| Crystal | Symmetry | Case | Functional | Result | experiment |
|---|---|---|---|---|---|
| SnC5Si2 | P3m1 | - | r²SCAN+SOC | V/N 11 A^3/atom | - |
| La2AlRuO6 | R-3 | - | GGA-PBE | computed band gap 0.0 eV | - |
| Ba2Pt5Pd5 | Cmmm | - | GGA-PBEsol | longest Pd–neighbour distance in the first coordination sphere 2.725 Å | - |
| Se | P3121 | +1% uniaxial strain along [11-20] | PBE+D3(BJ) | harmonic mean of the directional hole effective masses 0.235 m_0; strain energy 0.121 meV per atom; σ (uniaxial, tension positive) 0.212 GPa | unstrained Se (trigonal, P3121): hole mass 1.4 m_e (density-of-states) |
| Na2NiCoAs2 | P-4m2 | - | PET-OMat-S (machine-learned potential) | shear modulus (VRH average) 21.80 GPa; Young's modulus (Voigt–Reuss–Hill average) 55.86 GPa; single-crystal elastic constant C11 88.05 GPa; single-crystal elastic constant C12 12.94 GPa; single-crystal elastic constant C13 33.37 GPa; single-crystal elastic constant C33 51.44 GPa | - |
| ZnGeN2 | P3m1 | - | GGA-PBEsol | K0 161 GPa | - |
| Bi4SSeTe4 | C2/m | at 6 GPa | HSE06 | computed band gap 0.2 eV | - |
| PbSn3O4 | Cm | at a pressure of 0.5 GPa | LDA | electron effective mass m* 0.26 m_0 | - |
| CrNiSe2 | P-3m1 | -0.8% uniaxial strain parallel to [1-100] | HSEsol | highest spin magnetic moment among all atomic sites 3.181 Bohr magnetons | - |
| KLaZrTiO6 | P2/m | - | GGA-PBE | mean distance between the potassium site and the 8 closest atoms 2.832 Å | - |
| SnSi3O8 | C2 | - | GGA-PBE | V/N 15 A^3/atom | - |
| LaNbO4 | P2/c | - | AM05 | E_form -3.3 eV per atom | - |